Calculated properties

TaB2 in #191, interstitial nickel diffusion by DFT (r2SCAN) -> local magnetic moment on Ni in the most stable configuration 0 Bohr magnetons, defect-induced volume change upon relaxation, lowest-energy state 17.3 Å^3, shortest Ni–B interatomic distance in the most stable configuration 1.92 angstrom